[RPBE] diffusion of the interstitial H along the coincidence interface of Si-terminated NiSi2(111) with Si-terminated 3C-SiC(111), 9:13 heterointerface supercell, azimuthal angle 13.9°, misfit strain of 2.9% and 2.9% accommodated in SiC (remark: the same calculation in r2SCAN missed its lab check; an idealized interface; some host atoms leave their sites in the lowest form): E_seg relative to the same defect in bulk NiSi2 (negative = bound) = -1.19 eV
[RPBE] diffusion of the interstitial F along the Σ5 (210)[001] symmetric tilt grain boundary in fluorite NiSi2 (remark: not checked against measurements; some host atoms leave their sites in the lowest form): E_seg relative to the same defect in bulk NiSi2 (negative = bound) = -1.95 eV